Simulation summary

Formula	Space group	Case	Theory	ML-potential diffusion barrier for interstitial hydrogen along the most favourable path [eV]
FeMgLaBaO5	P4mm	ion: H, by: interstitial, directions: 1	a learned potential (on structures that it relaxed and DFT didn't)	0.24